{"compound": "Cs3F6Sc", "space_group": "Fm-3m", "method": "HSE06", "density [g/cm³]": 4.057, "mean NN distance [Å]": 2.391, "a-axis lattice constant [Å]": 9.701, "mean radius of the first coordination shell around the cesium site [Å]": 3.327}
{"compound": "Ti3Ru2Cu", "space_group": "I4/mmm", "system": "I4/mmm order with 67% unlike pairs", "method": "r2SCAN", "density [g/cm³]": 7.844, "mean NN distance [Å]": 2.650, "a-axis lattice constant [Å]": 4.337, "c lattice constant [Å]": 18.42}
{"compound": "Mn3FeZn12", "space_group": "Im-3m", "method": "PBEsol", "density [g/cm³]": 8.132, "mean NN distance [Å]": 2.620, "a-axis lattice constant [Å]": 7.432, "mean distance d_avg of the 12 nearest atoms from the Zn site [Å]": 2.628}
{"compound": "Fe2Pd7", "space_group": "Fmmm", "system": "↑↓↑↓ spin stacking of (100) planes", "method": "PBEsol", "density [g/cm³]": 11.26, "mean NN distance [Å]": 2.630}
{"compound": "Hf2N", "space_group": "I4_1/amd", "method": "r2SCAN", "density [g/cm³]": 13.31, "mean NN distance [Å]": 2.210, "a-axis lattice constant [Å]": 4.445, "c lattice constant [Å]": 9.369, "mean distance d_avg of the 3 nearest atoms from the Hf site [Å]": 2.221}
{"compound": "LaP2Sc", "space_group": "R-3m", "method": "r2SCAN", "density [g/cm³]": 4.409, "mean NN distance [Å]": 2.800, "a-axis lattice constant [Å]": 4.038, "c lattice constant [Å]": 19.67, "mean distance d_avg of the 6 nearest atoms from the Sc site [Å]": 2.746}
{"compound": "Co4Fe5Ni", "space_group": "P2/m", "method": "PBEsol", "density [g/cm³]": 8.720, "mean NN distance [Å]": 2.408, "a-axis lattice constant [Å]": 4.034, "b lattice parameter [Å]": 2.720, "c lattice constant [Å]": 10.01, "β (conventional cell) [deg]": 95.74}
{"compound": "PdPtZr2", "space_group": "P2_1/m", "method": "r2SCAN", "density [g/cm³]": 10.53, "mean NN distance [Å]": 2.790, "a-axis lattice constant [Å]": 5.478, "b lattice parameter [Å]": 4.315, "c lattice constant [Å]": 6.792, "β (conventional cell) [deg]": 108.1}